{"formula": "nitrided SiO2 on the polar faces of 4H-SiC", "case": "O atom (bonded to 1 C at 1.44 Å and 1 Si at 1.63 Å with an angle of 133°; 0.7 Å into the amorphous SiO2 from the interface at the C face (000-1) of 4H-SiC) in a stack", "xc": "PBEsol ΔSCF on HSE06 geometries", "remark": "atoms' shifts narrowly missed their lab check; one small model of the interface", "ΔBE(O 1s) vs. the amorphous SiO2 interior mean [eV]": -0.27, "initial-state contribution to the O 1s core-level shift relative to the mean line inside the amorphous SiO2 [eV]": 0.57, "O 1s final-state shift vs. the mean BE inside the a-SiO2 layer [eV]": -0.84}
{"formula": "La-doped HfO2/SiO2 bilayer on the Si(001) substrate", "case": "O atom (bonded to 1 Si at 1.61 Å and 2 Hf at 2.10 to 2.55 Å; 1.0 Å into the amorphous HfO2 from the SiO2/HfO2 interface nearest the channel's upper face) in a stack", "xc": "PBEsol ΔSCF on HSE06 geometries", "remark": "atoms' shifts narrowly missed their lab check; one small model of the interface; includes this model's interface dipole", "O 1s binding energy shift with respect to the average peak position within the amorphous SiO2 on the upper surface of the channel [eV]": -1.05, "O 1s ΔBE (initial-state part, ref. mean BE inside a-SiO2 on the top side of the channel) [eV]": -0.38, "core-hole relaxation part of the O 1s chemical shift with respect to the interior average of the amorphous SiO2 on the channel's upper surface [eV]": -0.67}
{"formula": "hydroxylated monoclinic HfO2(-111) surface (2.3 terminal OH/nm², 2.3 bridging OH/nm²)", "case": "O atom (in Br2HHfO; bonded to H and Hf) of the adsorbed product of the step O-HfBr3* + H2O → O-HfBr2(OH)* + HBr (earlier: HfBr4 binds at O-H and loses Br as HBr), areal coverage of 0.76 per square nanometer", "xc": "HSE06 ΔSCF on r²SCAN+rVV10 geometries", "remark": "not checked against measurements; the product may have lower forms", "ΔE_B(O 1s) relative to O bound to 2 H in H2O(g) [eV]": -3.30}
{"formula": "Al2O3/GaN(0001) stack", "case": "O atom (bonded to 4 Al at 1.86 to 2.07 Å; 2.8 Å from the defect's centre; 3.8 Å into the amorphous Al2O3 from the interface at the N face (000-1) of GaN) at interstitial H (charge -1; 5.0 Å into the amorphous Al2O3 from the interface at the N face (000-1) of GaN) in a stack", "xc": "r²SCAN ΔSCF on HSE06 geometries", "remark": "atoms' shifts narrowly missed their lab check; one small model of the interface; the glass has partly ordered", "defect-induced shift in the O 1s binding energy of the same atom [eV]": -0.41}
{"formula": "low-density amorphous InGaZnO4 (5.24 g/cm³)", "case": "O atom (neighbours In at 2.06 Å (which has 5 O), In at 2.06 Å (6 O), In at 2.14 Å (5 O), In at 2.64 Å (6 O)), quenched, defect-free, sample ID 3", "xc": "HSE06 ΔSCF on r²SCAN geometries", "remark": "not checked against measurements; a learned potential made the glass", "O 1s XPS binding energy shift vs. the mean over O atoms in the defect-free film [eV]": -0.35}
{"formula": "hydrogen-passivated Si(100)-2×1 surface with a single H on every dimer atom", "case": "O atom (in C5H13AlO; bonded to C and Al, and to Si of the surface) of reacted AlMe2(OiPr) (inserted into a surface Si-Si bond), areal coverage of 0.85 per square nanometer", "xc": "PBEsol ΔSCF on r²SCAN+rVV10 geometries", "remark": "not checked against measurements; other products may be lower", "O 1s XPS chemical shift vs. the O atom bonded to C and Al in gas-phase dimethylaluminium isopropoxide (DMAI) [eV]": 0.74}
{"formula": "amorphous indium gallium zinc oxide with an atomic ratio of In:Ga:Zn = 1:3:6", "case": "O atom (neighbours Ga at 1.83 Å (which has 4 O), Zn at 2.05 Å (4 O), Zn at 2.20 Å (4 O), In at 2.24 Å (5 O); 3.28 Å from the defect) at an O vacancy (charge +2; the missing O was bonded to 1 Ga and 3 Zn; nearest metals Zn at 2.1 Å, Zn at 2.4 Å, Ga at 2.5 Å, Ga at 2.9 Å and Zn at 3.2 Å)", "xc": "r²SCAN ΔSCF", "remark": "not checked against measurements; a learned potential made the glass; the structure isn't a minimum in HSE06; includes a lasting rearrangement of the glass; without the cell's charged background, about 0.2 eV higher per unit of positive charge", "O 1s XPS binding energy shift vs. the mean over O atoms in the defect-free film [eV]": 0.11}
{"formula": "amorphous indium gallium zinc oxide with an atomic ratio of In:Ga:Zn = 2:1:1", "case": "O atom (neighbours Ga at 1.85 Å (which has 4 O), In at 2.10 Å (5 O), In at 2.17 Å (5 O); 2.63 Å from the defect) at an O vacancy holding one H (charge +1; as H on metal; the missing O was bonded to 2 In and 2 Zn; nearest metals Zn at 1.8 Å, Zn at 2.0 Å, In at 2.3 Å, In at 2.6 Å and Ga at 3.4 Å)", "xc": "r²SCAN ΔSCF", "remark": "not checked against measurements; a learned potential made the glass; without the cell's charged background, about 0.2 eV higher per unit of positive charge", "O 1s XPS binding energy shift vs. the mean over O atoms in the defect-free film [eV]": 0.60}